First-principles data

[HSE06-D3//r²SCAN+rVV10] DMAC on Si(111) with every top-layer Si atom capped by one F, coverage 0.87 per nm², reacted: AlC2H6FCl (with F from the surface, on Si) (remark: not checked against measurements; an idealized termination; counts from the monomer, though the vapour can be largely dimers; other products may be lower): reactive adsorption energy from the gas (negative if exothermic) = -0.73 eV
[HSE06-D3//r²SCAN+rVV10] Hf(OiPr)4 adsorbed on amorphous SiO2 with 4.1 OH per nm², coverage 0.34 per nm², reacted: split into HfC9H21O3 (on O) and C3H7O (on Si), 1 Hf-O bond opened (remark: the same calculation in r2SCAN+rVV10 missed its lab check; one small patch, and a learned potential made the glass; counts from the monomer, though the vapour can be largely dimers; the surface is metastable, as it has a lower form; other products may be lower): reactive adsorption energy from the gas (negative if exothermic) = -1.91 eV